First-principles data

Formula, System, Method, Remark, Δμ per cell on adsorption (positive for positive end outward) [e Å], Δφ on adsorption [eV], Shift in the adsorption energy due to zero-point vibrations [eV], Harmonic adsorption entropy at 250 °C and 1 bar [J/(mol K)]
bare C54-TiSi2(001) slab, "trimethoxy(propyl)silane adsorbed, supercell area of 1.57 nm²", r2SCAN+rVV10, "a lower, reacted state exists; includes a rearrangement of the surface; the slab has a lower form", 0.37, -0.43, 0.01, -251